Q: What does PBEsol give for hexagonal YAgAl(11-20) surface (P-6m2) (4.6 Å thin film) (remark: doubtful: the cells may differ in a second way, such as a distortion that only some of them made, so their differences needn't come from the stated change)?
A: The workfunction is 3.77 eV.